Simulation summary

Q: What does PET-OMat-S (machine-learned potential) give for tetragonal Zr3In2Ga in #123?
A: The lowest ω_opt(Γ) (< 0 if imaginary) is 70.15 cm^-1.

Task: estimate the PET-OMat-S (machine-learned potential) result for tetragonal CaCrCoC2 in #119.
Answer: lowest ω_opt(Γ) (< 0 if imaginary) 110.8 cm^-1

Task: estimate the PET-OMAD-S (machine-learned potential) result for tetragonal IrRhIn4 in #123.
Answer: lowest ω_opt(Γ) (< 0 if imaginary) 77.03 cm^-1

Q: What does PET-OMat-S (machine-learned potential) give for orthorhombic PdNi2AuIn2 in #65?
A: The lowest ω_opt(Γ) (< 0 if imaginary) is 40.97 cm^-1.

Task: estimate the EAM (force field) result for monoclinic Pd3Au8 in #12.
Answer: lowest ω_opt(Γ) (< 0 if imaginary) 40.88 cm^-1

Q: What does DFT-PBEsol give for rhombohedral GeMoF6 in #148?
A: The lowest ω_opt(Γ) (< 0 if imaginary) is 72.72 cm^-1.

Task: estimate the DFT-PBEsol result for tetragonal Pb4SnSTe4 in #139.
Answer: lowest ω_opt(Γ) (< 0 if imaginary) -119.8 cm^-1

Q: What does DFT-PBEsol give for rhombohedral Ag4Pt in #166?
A: The lowest ω_opt(Γ) (< 0 if imaginary) is 40.47 cm^-1.